DFT results

TaNb2Pt3Al6 (Cmmm) | AM05 (remark: doubtful: the cell and its end members may not have kept one structure) | alloy formation enthalpy from the P4/mmm parent compounds NbPtAl₂ and TaPtAl₂ 0.935 meV atom⁻¹